First-principles data

compound; space group; case; method; remark; result
quartz (silicon dioxide); P3₂21; (As_Si + N_O) complex, net charge 0 e; r²SCAN; -; "mean Bader charge on 2 O atoms at 2.2 Å from the defect centre -1.38 e; Bader partial charge q on one oxygen atom lying 2.3 Å from the defect center -1.37 e; Bader partial charge q on one silicon atom lying 2.3 Å from the defect center 3.19 e; Bader partial charge q on one oxygen atom lying 3.0 Å from the defect center -1.62 e; Bader partial charge q on one silicon atom lying 3.2 Å from the defect center 3.23 e; Bader partial charge q on one oxygen atom lying 3.2 Å from the defect center -1.62 e"
bare monoclinic HfO2(-111); -; "surface O atom (bonded to H and 2 Hf; 0.1 Å above the adsorbate-free surface's top heavy atom) beside reacted HCOOH (split into CHO2 (on Hf) and H (on O)), coverage 0.76 per nm²"; r2SCAN on r2SCAN+rVV10 geometries; other products may be lower; "ground-state Bader charge of O -1.31 e; Bader charge on O in the core-hole state, including the charge of the hole -0.81 e"
α-Al2O3; R-3c; Ga on Al's site next to interstitial O, charge -2; r²SCAN; -; "mean Bader charge on 2 O atoms at 4.4 Å from the defect centre -1.64 e; Bader partial charge q on one oxygen atom lying 5.7 Å from the defect center -1.67 e; Bader partial charge q on one oxygen atom lying 5.9 Å from the defect center -1.67 e"